Q: What does transition-state theory on r2SCAN+rVV10 give for the reaction Si-CH3 + H2O → Si-OH + CH4 of one molecule with one Si-CH3 bond in porous OSG (SiCOH) with CH3/Si = 2/3 (Si$_{27}$C$_{18}$O$_{45}$H$_{54}$ cell) (one typical bond, r = 1.84 Å, θ(Si–C–X) = 111°/111°/111°, nearest neighbors of attacked Si: 3 O and 1 C, of leaving C: 3 H and 1 Si) (remark: not checked against measurements; the glass is a bond-switching model; no tunnelling or back reaction)?
A: The decadic logarithm of the kinetic prefactor in s⁻¹ with the zero-point vibrational term at 25 °C is 13.8, the log10(k/s⁻¹) at 400 °C, with the molecule already next to the bond is -4.6, the lg r at 400 °C (reaction frequency r per bond in s⁻¹, gas uptake equilibrated at 1 bar) is -8.4, the decadic logarithm of the kinetic prefactor in s⁻¹ with the zero-point vibrational term at 400 °C is 12.6, the log10(k/s⁻¹) at 900 °C, with the molecule already next to the bond is 2.4 and the lg r at 900 °C (reaction frequency r per bond in s⁻¹, gas uptake equilibrated at 1 bar) is -2.5.